Rb2InBiI6 (R3, rhombohedral), at 1 gigapascals
functional: optB86b-vdW
calculated band gap: 0.85 eV

RhScBr6 (C2, monoclinic)
functional: LC-ωPBE
calculated band gap: 8.18 eV

scheelite-type BaWO4, at 4.5 gigapascals
functional: hybrid DFT (HSE06)
calculated band gap: 6.32 eV

Zr4S2Te5Se (P1, triclinic)
functional: r²SCAN+D3(BJ)
calculated band gap: 0.00 eV

Fe6Ir2RhAu3 (C2/m)
functional: vdW-DF-cx
calculated band gap: 0.00 eV

SrCaMgAsSb (Cmc2_1, orthorhombic)
functional: vdW-DF3-opt2
calculated band gap: 0.99 eV

Li2BaGeO4 (I-42m, tetragonal)
functional: DD-r²SCANH
calculated band gap: 7.35 eV

TaNbCo2Si2 (P-4m2, tetragonal), -1.5% equibiaxial strain in (001)
functional: DFT (PBEsol)
calculated band gap: 0.94 eV

Cu3AsS4 (P-43m, cubic), +1.6% equibiaxial strain in (001)
functional: PBEsol+D3
calculated band gap: 0.00 eV
measured: unstrained Cu3AsS4 (phase not stated): band gap = 1.24 eV (298 K)

AuRh (P-6m2), on the lattice of IrRh
functional: r²SCAN+SOC
calculated band gap: 0.00 eV

MoBr6 (R-3, rhombohedral), at 8 gigapascals
functional: sX-LDA
calculated band gap: 0.00 eV

Nb2Co2GaSb (I-42d, tetragonal)
functional: DFT (PBEsol)
calculated band gap: 0.75 eV

LuAsO4 (P2/c), on the lattice of LuVO4
functional: DFT (LDA)
calculated band gap: 2.66 eV

GdCo3B2 (P6/mmm, hexagonal)
functional: HISS
calculated band gap: 0.00 eV

CaIn2PbBr6 (R3, rhombohedral), uniaxial strain ∥ [0001]: +1.5%
functional: sX-LDA
calculated band gap: 3.41 eV

As2S2Se (R3m)
functional: HSE06+D3(BJ)
calculated band gap: 1.01 eV
measured: As2S2Se (amorphous): optical gap = 1.79 eV (298 K, photon energy where absorption coefficient is about 8 cm-1, optical transmission)

Rb4HClBr2 (P2/m, monoclinic), -3% axial strain along [001] at fixed cross-section
functional: hybrid DFT (HSE06)
calculated band gap: 4.60 eV

PbSiO4 (P2/c)
functional: r²SCAN+rVV10
calculated band gap: 1.30 eV

Ti4S5Te3 (P3m1, trigonal), cell parameters taken from Sn4S5Te3
functional: r²SCAN+D3(BJ)
calculated band gap: 0.00 eV

AlBN2 (P-4m2, tetragonal), at 5 gigapascals
functional: B1WC
calculated band gap: 4.30 eV

Cs3Rb2AuSb2 (R-3m, rhombohedral)
functional: hybrid DFT (HSE06)
calculated band gap: 1.55 eV

Nb2GaC MAX phase (P6_3/mmc, hexagonal)
functional: HISS
calculated band gap: 0.00 eV

Rh3Ni2 (C2/m, monoclinic)
functional: hybrid DFT (HSE06)
calculated band gap: 0.00 eV

In4BP2Sb3 (R3m, rhombohedral)
functional: hybrid DFT (HSE06)
calculated band gap: 0.00 eV